Calculated properties

Hf5Ge4 (Pnma) by revTPSS -> E_form -0.85 eV atom⁻¹
AsTeSe (C2/m) by r2SCAN+rVV10 -> E_form -0.04 eV atom⁻¹
delafossite CuInO2 by HSE06 hybrid DFT -> E_form -1.22 eV atom⁻¹
ZnGaPS (P3m1) by r2SCAN meta-GGA -> E_form -0.73 eV atom⁻¹
Cs2WO4 (Pnma) by r2SCAN meta-GGA -> E_form -2.38 eV atom⁻¹
Th2Au2Cd (P4/mbm) by r2SCAN meta-GGA -> E_form -0.64 eV atom⁻¹
Ca8PbZnFe6Si16O48 (C2) by r2SCAN+U -> E_form -2.91 eV atom⁻¹
Bi7O5F11 (C2) by r2SCAN meta-GGA -> E_form -2.20 eV atom⁻¹
BaLaCuTe3 (Pnma) by r2SCAN+rVV10 -> E_form -1.53 eV atom⁻¹
GaZr7Mo8O32 (C2) by r2SCAN+U -> E_form -2.77 eV atom⁻¹
YCoAl2 (Cmcm) by r2SCAN+rVV10 -> E_form -0.49 eV atom⁻¹
Y4C2Cl (R-3m) by rev-vdW-DF2 -> E_form -0.88 eV atom⁻¹
Si3C (P-4m2) by r2SCAN meta-GGA -> E_form 0.26 eV atom⁻¹
Ba2Sr5Ca5 (C2/m) by r2SCAN meta-GGA -> E_form 0.03 eV atom⁻¹
Zr3TaO (Pm-3m) by r2SCAN meta-GGA -> E_form -1.11 eV atom⁻¹
Sb5Se5S2 (C2/m) by r2SCAN+rVV10 -> E_form -0.20 eV atom⁻¹
GaAs3O6 (Cmc21) by r2SCAN+U -> E_form -1.36 eV atom⁻¹
Hg2SiO4 (Fddd) by r2SCAN+D4 -> E_form -1.54 eV atom⁻¹
ErPdTl (P-62m) by r2SCAN meta-GGA -> E_form -0.73 eV atom⁻¹
UPt2Ga (Pnma) by r2SCAN meta-GGA -> E_form -0.87 eV atom⁻¹
ScTi2Co3 (P4/mmm) by r2SCAN meta-GGA -> E_form -0.39 eV atom⁻¹
AgInSe2 (R-3m) by r2SCAN meta-GGA -> E_form -0.47 eV atom⁻¹ [experimental value: AgInSe2 (I-42d): formation enthalpy -241.8 kJ/mol]
Rb2BaOsO6 (R-3) by r2SCAN meta-GGA -> E_form -1.79 eV atom⁻¹
ZrNbB2 (Amm2) by r2SCAN meta-GGA -> E_form -0.78 eV atom⁻¹